First-principles data

| formula | symmetry | case | functional | remark | result |
|---|---|---|---|---|---|
| amorphous Sr0.8Hf0.2O1.2 on GaN | - | - | r²SCAN with hybrid band edges | a learned potential made the glass; this method missed its lab check | valence band offset (hole barrier) 0.157 eV |
| orthorhombic lanthanum platinum copper silicide La$_{3}$Pt$_{2}$Cu$_{2}$Si$_{4}$ | Immm | - | DFT (r2SCAN) | - | electric field gradient V$_{zz}$ at Pt -7.44 ×10²¹ V/m²; asymmetry parameter of the electric field gradient at Pt 0.02 |
| V10Fe | C2/m | - | r²SCAN+SOC | - | magnetocrystalline anisotropy K 0.030 MJ/m³; magnetic anisotropy energy (MAE) 0.0054 meV per magnetic atom |
| K2PbZrTe4 | P2/m | - | r²SCAN+rVV10 shifted to the HSE06 gap | - | direct optical absorption coefficient α at λ = 589 nm 45 per μm |
| tetragonal lanthanum manganese iridium silicide La$_{2}$MnIr$_{3}$Si$_{4}$ | P$\bar{4}$m2 | - | DFT (r2SCAN) | - | electric field gradient V$_{zz}$ at Mn -0.67 ×10²¹ V/m²; asymmetry parameter of the electric field gradient at Mn 0.63 |
| orthorhombic La-Mn-Sn compound La$_{3}$Mn$_{4}$Sn$_{4}$ | Immm | - | r²SCAN+SOC | - | μ$_{orb}$ of Mn (spins ∥ c) 0.009 Bohr magnetons; orbital moment μ$_{L}$ of Mn for b-axis magnetisation 0.011 Bohr magnetons |
| rhombohedral cadmium manganese indium chloride CdMnIn$_{2}$Cl$_{6}$ | R$\bar{3}$ | - | r²SCAN+SOC | - | μ$_{orb}$ of Mn (spins ∥ [0.96 1 0]) 0.004 Bohr magnetons; μ$_{orb}$ of Mn (spins ∥ [1 −0.87 −0.54]) 0.004 Bohr magnetons |
| tetragonal IrLaSbO | P4/nmm | 193Ir Mössbauer spectrum | DFT (r2SCAN) | - | quadrupole splitting ΔE$_{Q}$ of Ir 0.83 mm/s; electric field gradient V$_{zz}$ at Ir 5.38 ×10²¹ V/m²; asymmetry parameter of the electric field gradient at Ir 0.00 |
| tetragonal La-Pd-Au-Al compound La$_{2}$Pd$_{4}$AuAl$_{3}$ | P$\bar{4}$m2 | 197Au Mössbauer spectrum | DFT (r2SCAN) | - | quadrupole splitting ΔE$_{Q}$ of Au 0.69 mm/s; electric field gradient V$_{zz}$ at Au 6.47 ×10²¹ V/m²; asymmetry parameter of the electric field gradient at Au 0.00 |
| RuPt2Au | R-3m | - | DFT (r2SCAN) | - | electric field gradient V$_{zz}$ at Ru 0.80 ×10²¹ V/m²; Ru NQCC (absolute value) 8.93 MHz; highest Ru NQR frequency 2.68 MHz; electric field gradient V$_{zz}$ at Pt 3.86 ×10²¹ V/m²; asymmetry parameter of the electric field gradient at Pt 0.00 |
| monoclinic Sr-Pt-Sn compound Sr$_{3}$Pt$_{2}$Sn$_{4}$ | C2/m | - | DFT (r2SCAN) | - | electric field gradient V$_{zz}$ at Pt 38.6 ×10²¹ V/m²; asymmetry parameter of the electric field gradient at Pt 0.25 |
| monoclinic iridium vanadium telluride IrV$_{5}$Te$_{12}$ | Cm | 193Ir Mössbauer spectrum | r²SCAN+rVV10 | - | quadrupole splitting ΔE$_{Q}$ of Ir -0.80 mm/s; electric field gradient V$_{zz}$ at Ir -4.88 ×10²¹ V/m²; asymmetry parameter of the electric field gradient at Ir 0.61 |